First-principles data

Task: estimate the HSE06 result for Bi on Hf's site in monoclinic HfO2 [P21/c] (charge 0, spin 1/2, about C1 symmetry, nucleus: O with 2 Hf at 2.02 to 2.12 Å and 1 Bi at 2.12 Å, 2.12 Å from the atom with the most spin) (remark: this charge is never the stable one).
Answer: principal component of A(¹⁷O) with the smallest absolute value -23.1 MHz, ¹⁷O A-tensor eigenvalue of intermediate magnitude -23.4 MHz, ¹⁷O A-tensor eigenvalue of largest magnitude -81.2 MHz and core contribution to the ¹⁷O Fermi contact term 15.9 MHz

Q: What does ωB97X-D3(BJ) give for the transition state of the gas-phase protolysis NiCl2 + CH3C(O)OH → Ni(CH3C(O)O)Cl + HCl (along the triplet reaction path)?
A: The imaginary frequency magnitude is 662 cm^-1, the total Hirshfeld charge of the reactant 1 fragment is -0.01 e and the total spin population on the atoms of the first reactant is 1.89.

Q: What does binary-encounter-Bethe (BEB) theory on Hartree-Fock orbitals with an ωB97M-V threshold give for gaseous FeH2(CO)2 (name: dicarbonyldihydridoiron) (remark: not checked against measurements)?
A: The Maxwellian electron-impact ionization rate coefficient at T_e = 2 eV is 2e-16 m³/s, the Maxwellian electron-impact ionization rate coefficient at T_e = 3 eV is 1.6e-15 m³/s and the Maxwellian electron-impact ionization rate coefficient at T_e = 5 eV is 1e-14 m³/s.

Task: estimate the ωB97M-V/SMD//B3LYP-D4 result for the wet-chemical oxidation of the Si-H bond of edge SiH-H on an H-capped Si₁₀ cluster approximating a Si(100) surface, by H2O2 with added HCl, in water (3 extra waters included explicitly, relative to the preassociated etchant at 1 M, single-step oxidation path) (remark: this method missed its lab check; probably too high, as this functional overestimates saddles with a long O-O bond).
Answer: gas-phase electronic contribution to ΔG‡ at 25 °C 81.8 kJ mol⁻¹, contribution of implicit solvation to the free energy of activation at 25 °C 13.8 kJ mol⁻¹, ZPE correction to the activation free energy at 25 °C -7.2 kJ mol⁻¹, thermal enthalpy correction to ΔG‡ (excluding ZPE) at 25 °C 3.6 kJ mol⁻¹ and −TΔ‡S (25 °C) 48.4 kJ mol⁻¹

Task: estimate the r2SCAN molecular dynamics result for one impact of a neutral 25 eV Ar atom on Si(100)-(2×1) with OH- and H-capped dimer ends, the OH ends all on one side of the row (incident along the normal, aimed at a point 0.1 Å from the highest Si atom, on a line that passes 0.97 Å from H 2.0 Å above the top and 0.73 Å from O 1.5 Å above the top, slab at 0 K, at the moment of the greatest force on the projectile) (remark: one trajectory, not a mean).
Answer: force acting on the projectile 20.9 eV/Å, separation between the projectile and its nearest O neighbour 1.70 Å and height of the topmost host atom minus that of the projectile -2.76 Å

Task: estimate the LAK on r2SCAN geometries result for an O atom (bonded to 1 In and 3 Zn; 2.81 Å from the defect) at an O vacancy holding one H (charge -1; as H on metal; the missing O was bonded to 3 In and 1 Zn; nearest metals In at 2.0 Å, In at 2.0 Å, Zn at 2.3 Å, In at 2.5 Å and In at 3.7 Å) in amorphous InGaZnO_x (In/Ga/Zn molar ratio 5/1/3) (remark: such values missed their lab check; a learned potential made the glass; it may ionize in a larger cell; metals trap two of the electrons, and in HSE06 such forms are almost never as stable as charge +1).
Answer: ¹⁷O NMR quadrupolar coupling parameter C_Q 2.53 MHz

Task: estimate the BEEF-vdW on rev-vdW-DF2 geometries result for an ordered monolayer of the alcohol C12H26O (R-OH → RO* + ½ H2, R = dodecyl) on clean Cu(100) single-crystal surface (3.94 molecules/nm², 1 per cell) (remark: this kind of calculation missed its lab check; such changes were mostly too negative).
Answer: ΔΦ -0.50 eV

Task: estimate the HISS result for a sulfur-for-oxygen substitution in quartz-type germanium dioxide (M_tot = 0 μ_B at q = +2, M_tot = 1 μ_B at q = +1, metastable state at q = +2) (remark: the same atoms are lower as another defect; a lower electronic state was found; other motions may carry the capture; one vibration describes it poorly; such barriers missed their lab check, and real ones can be far lower).
Answer: electron capture barrier from Marcus theory (initial charge state +2) 0.32 eV

Task: estimate the r2SCAN+rVV10 + harmonic transition-state theory on rescaled rev-vdW-DF2 geometries and vibrations result for migration of the P atom deeper into Ru at its (10-11) surface (1.5 P atoms/nm², from the most stable surface site to the most stable site 2.15–4.3 Å below the surface) (remark: not checked against measurements; the saddle leads to a state with a displaced host atom).
Answer: common logarithm of the first-order rate constant (s⁻¹) at 200 °C -52.1, common logarithm of the first-order rate constant (s⁻¹) at 300 °C -40.8 and common logarithm of the first-order rate constant (s⁻¹) at 400 °C -32.9

Q: What does DD-RSH-CAM give for a strontium-for-gallium substitution in ordered Ga0.25Al0.75P [P-43m] (chemically ordered alloy)?
A: The minimum Sr–P interatomic distance in charge state +1 is 2.82 Å, the off-centre displacement of the Sr atom at charge +1 is 0.50 Å, the minimum Sr–P interatomic distance in charge state 0 is 2.78 Å, the off-centre displacement of the Sr atom at charge 0 is 0.38 Å, the minimum Sr–P interatomic distance in charge state -1 is 2.77 Å and the off-centre displacement of the Sr atom at charge -1 is 0.08 Å.

Task: estimate the binary-encounter-Bethe (BEB) theory on G0W0 levels//ωB97X-D3(BJ) result for gaseous Sn(SH)2 (name: bis(sulfanyl)tin) (remark: not checked against measurements).
Answer: total ionization cross section at an incident electron energy of 10 eV 0.316 Å², total ionization cross section at an incident electron energy of 12 eV 1.66 Å², total ionization cross section at an incident electron energy of 15 eV 3.99 Å², total ionization cross section at an incident electron energy of 20 eV 7.44 Å², total ionization cross section at an incident electron energy of 30 eV 11.4 Å² and total ionization cross section at an incident electron energy of 50 eV 13.5 Å²

Task: estimate the RPBE on r2SCAN+rVV10 geometries result for a shorted FeCAP made of (001)-oriented Pca21 Hf0.5Zr0.5O2 and W(110) electrodes (abrupt-interface single-domain slab with 8 cation planes, ordered cation arrangement, film lattice imposed in plane on bcc W, zero of polarization at cubic fluorite, 1/2 O inserted at the top interface per topmost cation, P toward the top electrode) (remark: not checked against measurements).
Answer: Δ(E_CBM − E_F) at the top interface relative to the stoichiometric termination -0.53 eV

Q: What does HSE06 give for a tungsten-for-aluminum substitution in α-alumina (overall spin moment 0 μB when the defect charge is -3, 1 μB when it is -4) (remark: one charge is never the lowest (negative U); an unsure charge correction; one vibration describes it poorly; a lower state was found; such values missed their lab check)?
A: The Huang–Rhys factor in charge state -3, starting from the geometry of charge state -4 is 37, the 1D effective phonon energy ħΩ, charge -3, -3/-4 CCD is 41 meV and the 1D effective phonon energy ħΩ, charge -4, -3/-4 CCD is 46 meV.

Task: estimate the r2SCAN result for an O atom (bonded to 1 In and 2 Ga; 3.39 Å from the defect) at an O vacancy (charge +2; the missing O was bonded to 2 In and 2 Ga; nearest metals Ga at 1.7 Å, Ga at 2.2 Å, In at 2.5 Å, In at 2.9 Å and Ga at 3.1 Å) in amorphous ternary oxide containing indium and gallium in a mole ratio of 1 to 5 (remark: not checked against measurements; a learned potential made the glass; includes a lasting rearrangement of the glass; without the cell's charged background, about 0.2 eV higher per unit of positive charge; with the core hole its sign may differ).
Answer: O 1s binding energy shift in the initial-state approximation, relative to the O mean in the pristine film -0.20 eV and initial-state contribution to the O 1s binding energy shift, referenced to the same atom with no defect present -0.47 eV

Q: What does r2SCAN with a full core hole give for an O atom (neighbours Ga at 1.82 Å (which has 4 O), Zn at 1.91 Å (4 O), Zn at 1.97 Å (4 O)) in amorphous Ga-Zn oxide (Ga:Zn = 1:2) (defect-free, quenched sample 6, 1 eV broadening, energy scale calibrated to ZnO's measured peak) (remark: not checked against measurements; a learned potential made the glass)?
A: The maximum cross-section σ_max of the 1st of 2 O K-edge absorption peaks is 1.13 Mb and the absolute height of the 2nd of 2 peaks in the oxygen K-edge absorption spectrum is 0.46 Mb.

Task: estimate the ωB97M(2) with measured sublimation enthalpies result for the reaction Ni(tmeda)Cl2(g) + CH3CH(CH3)OH(g) → Ni(s) + tmeda(g) + CH3C(CH3)O(g) + 2 HCl(g) (tmeda: tetramethylethylenediamine) (remark: the same calculation in ωB97M-V missed its lab check).
Answer: enthalpy change of the reaction at 298 K 2.06 eV